Computed values

Calculations on ScCrGa₂ intermetallic [Pmmm, no. 47] (on the lattice of ScNbGa2) with PBEsol yield a mean nearest-neighbor separation of 2.727 Å and an avg. NN distance at the Cr site (12 neighbors) of 2.827 Å.
Calculations on ferroelectric lithium tantalate (+1.5% uniaxial strain along [11-20], other dimensions held) with PBE yield a mean nearest-neighbor separation of 1.956 Å, a shortest Ta–X distance (X in the first shell) of 1.919 Å and a longest center-to-vertex distance in the Ta coordination polyhedron of 2.110 Å.
Calculations on CsNaCd₈Bi₆ intermetallic [Pmmm, no. 47] (+1.5% biaxial strain in the (001) plane, other dimensions held) with PBE yield a mean nearest-neighbor separation of 3.162 Å, a shortest Cs–X distance (X in the first shell) of 4.064 Å and a longest center-to-vertex distance in the Cs coordination polyhedron of 4.982 Å.
Calculations on BaSrNb₂O₆ (barium strontium niobium oxide) [P4/mmm, no. 123] (on the lattice of BaSrPb2O6) with PBEsol yield a mean nearest-neighbor separation of 2.301 Å and an avg. NN distance at the Nb site (6 neighbors) of 2.126 Å.
With PBEsol, we obtain for AuCdPb₈ intermetallic [C222, no. 21] (on the lattice of AuCdIn8) a mean nearest-neighbor separation of 2.840 Å and an avg. NN distance at the Pb site (4 neighbors) of 2.948 Å.
With PBE, we obtain for AuSn2 [Fm-3m] (on the lattice of IrSn2) a mean nearest-neighbor separation of 2.786 Å and an avg. NN distance at the Au site (8 neighbors) of 2.786 Å.
With PBE, we obtain for ZrN (zirconium mononitride) [P6₃/mmc, no. 194] (+2.25% shear strain between [11-20] and [0001]) a mean nearest-neighbor separation of 2.273 Å, a shortest N–X distance (X in the first shell) of 2.273 Å and a longest center-to-vertex distance in the N coordination polyhedron of 2.315 Å.
With PBEsol, we obtain for HgSiBi₂ [P3m1, no. 156] (on the lattice of CdSiBi2) a mean nearest-neighbor separation of 2.724 Å and an avg. NN distance at the Hg site (4 neighbors) of 2.819 Å.